Simulation summary

According to r2SCAN, ordered Hf₀.₅Zr₀.₅RhSb in R3m has an average atomic basin volume of hafnium from Bader analysis of 14.8 Å³, an average atomic basin volume of zirconium from Bader analysis of 14.8 Å³, an average atomic basin volume of rhodium from Bader analysis of 21.7 Å³ and an average atomic basin volume of antimony from Bader analysis of 25.5 Å³.

According to r2SCAN, Y₂Sc₂Rh in C2/c has an average atomic basin volume of yttrium from Bader analysis of 23.6 Å³, an average atomic basin volume of scandium from Bader analysis of 19.6 Å³ and an average atomic basin volume of rhodium from Bader analysis of 38.5 Å³.

According to r2SCAN, RhPt₇Cu₄ in P-3m1 has an average atomic basin volume of rhodium from Bader analysis of 13.8 Å³, an average atomic basin volume of platinum from Bader analysis of 16.0 Å³ and an average atomic basin volume of copper from Bader analysis of 10.8 Å³.

According to r2SCAN, LaPd in Pnma has an average atomic basin volume of lanthanum from Bader analysis of 23.6 Å³ and an average atomic basin volume of palladium from Bader analysis of 27.5 Å³.

According to r2SCAN, Li2Mg3NpS6 in C2/m has an average atomic basin volume of lithium from Bader analysis of 3.8 Å³, an average atomic basin volume of magnesium from Bader analysis of 5.7 Å³, an average atomic basin volume of neptunium from Bader analysis of 18.4 Å³ and an average atomic basin volume of sulfur from Bader analysis of 30.0 Å³.

At the r2SCAN level, Hf₃Zr₃MnSn₂ in P-62m shows an average atomic basin volume of hafnium from Bader analysis of 19.3 Å³, an average atomic basin volume of zirconium from Bader analysis of 17.6 Å³, an average atomic basin volume of manganese from Bader analysis of 22.0 Å³ and an average atomic basin volume of tin from Bader analysis of 29.9 Å³.

At the r2SCAN level, NbNi₂Zn in Fm-3m shows an average atomic basin volume of niobium from Bader analysis of 13.2 Å³, an average atomic basin volume of nickel from Bader analysis of 13.2 Å³ and an average atomic basin volume of zinc from Bader analysis of 12.1 Å³.

According to r²SCAN+rVV10, CdZnAsI in R3m has an average atomic basin volume of cadmium from Bader analysis of 23.7 Å³, an average atomic basin volume of zinc from Bader analysis of 18.5 Å³, an average atomic basin volume of arsenic from Bader analysis of 30.7 Å³ and an average atomic basin volume of iodine from Bader analysis of 42.3 Å³.

At the r²SCAN+rVV10 level, Rb2U2S5 in Cmce shows an average atomic basin volume of rubidium from Bader analysis of 27.4 Å³, an average atomic basin volume of uranium from Bader analysis of 18.9 Å³ and an average atomic basin volume of sulfur from Bader analysis of 28.1 Å³.

At the r²SCAN+U level, LuCoO₂ in R-3m shows an average atomic basin volume of lutetium from Bader analysis of 12.0 Å³, an average atomic basin volume of cobalt from Bader analysis of 18.9 Å³ and an average atomic basin volume of oxygen from Bader analysis of 13.9 Å³.

At the r2SCAN level, MnRhPd6 in C2/m shows an average atomic basin volume of manganese from Bader analysis of 10.8 Å³, an average atomic basin volume of rhodium from Bader analysis of 14.9 Å³ and an average atomic basin volume of palladium from Bader analysis of 15.5 Å³.

At the r2SCAN level, pyrochlore Pb₂Gd₂O₇ shows an average atomic basin volume of lead from Bader analysis of 14.2 Å³, an average atomic basin volume of gadolinium from Bader analysis of 14.8 Å³ and an average atomic basin volume of oxygen from Bader analysis of 13.9 Å³.